With harmonic transition-state theory on optB88-vdW//rev-vdW-DF2, we obtain for Si2H6* → 2 SiH3* on mixed Co/Si-terminated CoSi(100) with 3.4 CH2CHCH2/nm² preadsorbed (cell cross-section 1.17 nm^2) (remark: the same calculation in rev-vdW-DF2 missed its lab check on clean surfaces' barriers; the layer rearranges into a higher form than its reference, and a lower one may exist; an adsorbed state may be short-lived; it may split as it lands; only an estimate, as no saddle converged) a log10 of the rate constant of the forward reaction in s⁻¹ at 200 °C of 2.7, a log10 of the rate constant of the forward reaction in s⁻¹ at 300 °C of 4.4 and a log10 of the rate constant of the forward reaction in s⁻¹ at 400 °C of 5.6.
Calculations on an ordered monolayer of the alcohol C8H18O (R-OH → RO* + H*, R = octyl, H* on a surface anion) on wurtzite ZnO, clean (10-10) surface (2.98 molecules/nm², 1 per cell) with rev-vdW-DF2 (remark: this kind of calculation missed its lab check) yield an adlayer thickness from the outermost atom of the uncoated surface to that of the adsorbates, disregarding hydrogen of 6.6 Å.
With DD-PBE0 on HSE06 geometries, we obtain for an In antisite on the P site (In_P) in indium phosphide (charge +1, spin 3/2, about Td symmetry, nucleus: In with 4 In at 2.84 to 2.85 Å, part of the defect and with the most spin) a site spin magnetisation (Voronoi-cell integration) of 0.874 electrons.
With HSE06 on r²SCAN+rVV10 geometries, we obtain for a free-standing (010) slab of polar orthorhombic (Pca21) ZrO2 with 6 cation layers (c as the polar axis, uptake of 2 HF per surface in a 27 Å² cell) (remark: not checked against measurements; the bare film is only metastable) a binding energy per adsorbed HF relative to the pristine film (negative for favorable binding) of -2.154 eV.
With rev-vdW-DF2//r²SCAN+rVV10, we obtain for the removal of one surface atom as SiCl(g) on Si(111)(2×2) + 1.3 Cl/nm², adsorbed on the bare adatom–rest-atom surface (1.53 nm^2 surface supercell) (remark: not checked against measurements; an upper bound) a removal energy of the most easily removed site found, with surface species providing any ligands of 5.42 eV.
Calculations on Nb on W's site in amorphous Ta40W35Si25 (mean over sites) with r²SCAN (remark: a learned potential made the glass) yield an atoms-in-molecules (AIM) charge on Nb of 0.57 e, an atoms-in-molecules (AIM) volume of Nb of 14.9 Å^3, a local magnetic moment of Nb of 0 μ_B and a d_min(Nb–X), X = any neighbouring atom of 2.50 Å.
With r²SCAN+rVV10, we obtain for CH4 adsorbed on bare Ru(10-10) (coverage 1.09 per nm², intact) a slab deformation energy of 0.02 eV, an adsorbate strain energy (distortion/interaction analysis) of 0.03 eV, an interaction term of the adsorption energy, with adsorbate and surface in their deformed geometries of -0.41 eV, a nonlocal dispersion component of E_ads of -0.17 eV, a ΔZPE of adsorption of 0.01 eV and a maximum adsorbate vibrational wavenumber (harmonic approximation) of 3156 cm^-1.
Calculations on the reaction O-H* + O-Sn(NMe2)3* → (O)2Sn(NMe2)2* + HNMe2 (later ligand exchange; following O-H* + Sn(NMe2)4 → O-Sn(NMe2)3* + HNMe2; the grafted Sn is bonded to one O of the surface) on OH-terminated α-cristobalite SiO2(101) with 4.9 OH nm⁻² as single silanols (slab area 1.63 nm² per cell) with r²SCAN+rVV10 (remark: the saddle covers only a later part of the step) yield an outward dipole change Δμ per cell (TS − initial surface) of -0.07 e Å.
Calculations on the recoil ejection of F from the surface of aminated monoclinic HfO2(001), with 3.8 bridging NH2 and 3.8 bridging OH per nm², then modified (added HF: 0.9 per nm²) (fluorine at a depth of 1.60 Å from the slab's highest atom, attached through 2 F–Hf bonds, recoiling perpendicularly outward, 0 K, 1.06 nm² cell) with r²SCAN molecular dynamics (remark: not checked against measurements) yield an estimated outward kinetic energy of the ejected F atom after a recoil of 10.74 eV of 1.11 eV.
With TASK, we obtain for an N-vacancy–2H complex near the interface of a Si3N4 overlayer on the polar GaN faces (in the GaN, 6.0 Å away from interface 2 with Si3N4, nitrogen face (000-1)) (remark: one site in one model; a metastable level in HSE06; the same calculation in HSE06 missed its lab check) a thermodynamic charge transition level ε(+1/0) referenced to the GaN valence band maximum of 3.08 eV and a thermodynamic charge transition level ε(0/-1) referenced to the GaN valence band maximum of 2.55 eV.
With PBEsol ΔSCF on r²SCAN+rVV10 geometries, we obtain for an N atom (bonded to N, and to N of the surface) of intact adsorbed N2O on pristine AlN(10-10) (adsorbate coverage of 1.08 per nm²) (remark: its lab check passed, but had no case like this) a N 1s binding energy (referenced to the vacuum level of the adsorbate-free surface, calibrated to one measured line) of 404.98 eV and a N 1s CLS relative to the substrate component of 3.62 eV.
With r²SCAN+rVV10, we obtain for Hf0.5Zr0.5O2:Mg (Pca2₁, 3.12% cation-site substitution, 1.56% of O sites vacant for charge balance) ((001) film with ε_xx = ε_yy = +1% in the film plane, one Zr16Hf15MgO63 SQS supercell, homogeneous reversal via space group Pbcm, O atoms traversing the cation planes) an average displacement of the anions with respect to the cations of 0.715 Å and a path-averaged effective charge of an anion of -2.03 e.
With r²SCAN, we obtain for oxygen interstitial close to the amorphous Al2O3/amorphous In3GaZn2O8 interface (0.3 Å into amorphous Al2O3 from interface 1, bonded to 3 Al at charge 0 and to 3 Al + 1 In at charge -2) (remark: one site in one model; the defect moves or rebonds away from this site; its depth differs with its charge; the same calculation in HSE06 missed its lab check) an effective correlation energy U (negative for negative-U behavior), charge state -1 of -0.45 eV.
With binary-encounter-Bethe (BEB) theory on Hartree-Fock orbitals with an ωB97M-V threshold, we obtain for gaseous CN (name: cyano radical) (remark: not checked against measurements) a k_iz (Maxwellian, T_e = 2 eV) of 1.7e-17 m³/s.
Calculations on a P4mm PbTiO3(001) ferroelectric capacitor with RuO2-terminated SrRuO3(001) top and bottom electrodes in short circuit (17 cation planes thick, ending in PbO, cubic perovskite SrRuO3 strained to fit the film, abrupt single-domain model, with La in place of all the outermost cations at its top interface, polarized away from the top interface, reached by spontaneous reversal from the opposite polarity, planes counted from the interface that the polarization points away from) with r²SCAN+rVV10 (remark: not checked against measurements) yield a layer-resolved out-of-plane cation–anion polar shift (cation layer 13) of 0.38 Å, a layer-resolved out-of-plane cation–anion polar shift (cation layer 14) of 0.29 Å, a layer-resolved out-of-plane cation–anion polar shift (cation layer 15) of 0.37 Å, a layer-resolved out-of-plane cation–anion polar shift (cation layer 16) of 0.28 Å and a layer-resolved out-of-plane cation–anion polar shift (cation layer 17) of 0.36 Å.
Calculations on the gas-phase dissociative ionization e⁻ + Cr(CO)5(SMe2) → Cr(CO)5 + Me2S⁺ + 2 e⁻ with PBE0-D3(BJ)//ωB97X-D3(BJ) (remark: not checked against measurements) yield a thermodynamic threshold (T = 0 K) of 9.91 eV.